Calculated properties

* Cr3Ge (space group Pm-3n, No. 223), under uniaxial strain of +1% in the [111] direction, other dimensions fixed: r²SCAN mean nearest-neighbour distance 2.343 Å, minimum first-shell coordination distance d_min of Ge 2.540 Å, distance from germanium to the furthest atom in its first coordination sphere 2.551 Å
* InAlCl6 (space group C2), +1.5% uniaxial strain along [100], other dimensions held: HSE06+D3 mean nearest-neighbour distance 2.356 Å, minimum first-shell coordination distance d_min of Al 2.331 Å, distance from aluminum to the furthest atom in its first coordination sphere 2.336 Å
* RuZn7 (space group Fm-3m), +2% uniaxial strain along [001], other dimensions held: r²SCAN mean nearest-neighbour distance 2.690 Å, minimum first-shell coordination distance d_min of Ru 2.690 Å, distance from ruthenium to the furthest atom in its first coordination sphere 2.717 Å
* ZnGaMn4 (space group Cmmm, No. 65), in the unit cell of Mn4GaAl: r²SCAN mean nearest-neighbour distance 2.384 Å, average of the 14 shortest interatomic distances from the Zn site 2.640 Å
* Ni4Pd5 (space group Immm, No. 71), under uniaxial strain of +2% in the [100] direction, other dimensions fixed: r²SCAN mean nearest-neighbour distance 2.584 Å, minimum first-shell coordination distance d_min of Pd 2.562 Å, distance from palladium to the furthest atom in its first coordination sphere 2.793 Å
* Pb2ZnBeAs4 (space group I-42m, No. 121), in the unit cell of BeZnSn2As4: r²SCAN mean nearest-neighbour distance 2.371 Å, average of the 4 shortest interatomic distances from the Pb site 2.663 Å
* Ru2CoNi2Al3 (space group R3m), +3% uniaxial strain along [1-100], other dimensions held: GGA-PBEsol mean nearest-neighbour distance 2.496 Å, minimum first-shell coordination distance d_min of Ru 2.467 Å, distance from ruthenium to the furthest atom in its first coordination sphere 2.950 Å
* CuCsC2 (space group P4/mmm, No. 123), in the unit cell of RbCuC2: HSE mean nearest-neighbour distance 1.908 Å, average of the 8 shortest interatomic distances from the Cs site 3.292 Å
* Na4Cd4P2BiSb (space group Pm, No. 6), [100]–[010] shear strain: +1.12%: GGA-PBEsol mean nearest-neighbour distance 2.784 Å, minimum first-shell coordination distance d_min of Bi 2.948 Å, distance from bismuth to the furthest atom in its first coordination sphere 3.037 Å
* S (space group C2/c), +4.5% shear strain between [010] and [001]: HSE06+D3 mean nearest-neighbour distance 1.970 Å, minimum first-shell coordination distance d_min of S 1.970 Å, distance from sulfur to the furthest atom in its first coordination sphere 2.143 Å
* SnO2 (space group Fd-3m, No. 227), [110]–[001] shear strain: +1.5%: r²SCAN mean nearest-neighbour distance 2.098 Å, minimum first-shell coordination distance d_min of Sn 2.094 Å, distance from tin to the furthest atom in its first coordination sphere 2.106 Å
* In4AlPBi4 (space group Imm2, No. 44), in the unit cell of In4AlPSb4: r²SCAN mean nearest-neighbour distance 2.673 Å, average of the 4 shortest interatomic distances from the Bi site 2.817 Å